Simulation summary

According to r²SCAN, of the electrons alone, at long wavelengths, Ca3HfZrO7 (P2_1, No. 4) has a birefringence of 0.019 and a refractive index of 1.982.

According to HSE, V2F9 (P21/c) has a calculated band gap of 4.0 eV.